Q: What does optB86b-vdW give for rhombohedral Ir₃VY₂ in R-3m?
A: The density of states within about 0.4 eV of the Fermi level is 0.603 states/eV per atom.

Q: What does MS0 give for trigonal HgSbP in P3m1?
A: The density of states within about 0.4 eV of the Fermi level is 0.297 states/eV per atom.

Task: estimate the HSE result for an Al substitutional on Ge (Al_Ge) (site 2 of 7) in orthorhombic SnGe₆ in Imm2 (1/24 substitution).
Answer: density of states within about 0.4 eV of the Fermi level 0.124 states/eV per atom

Task: estimate the GGA-PBEsol result for neutral interstitial B (Bᵢ) in tetragonal In₅Ir in I4/mcm (24-atom host supercell).
Answer: density of states within about 0.4 eV of the Fermi level 0.307 states/eV per atom

Q: What does GGA-PBEsol give for Sb substituting for Bi in Zr6Bi2As in P31m (1 in 6)?
A: The density of states within about 0.4 eV of the Fermi level is 0.841 states/eV per atom.

Q: What does TPSS give for a neutral missing Ir atom (v_Ir) (9-fold site) in trigonal IrTiSc in P31m (27-atom host supercell)?
A: The density of states within about 0.4 eV of the Fermi level is 1.123 states/eV per atom.

Q: What does rev-vdW-DF2 give for monoclinic Mo₈Ta₃ in C2/m?
A: The density of states within about 0.4 eV of the Fermi level is 0.500 states/eV per atom.

Task: estimate the rev-vdW-DF2 result for a B substitutional on C (B_C) (next to 6 Hf) in monoclinic Ta₄Hf₂C₅ in C2/m (1/15 substitution).
Answer: density of states within about 0.4 eV of the Fermi level 0.356 states/eV per atom